Calculated properties

Ca2CuBi intermetallic (space group Immm) by DFT-PBEsol → computed energy gap 0.00 eV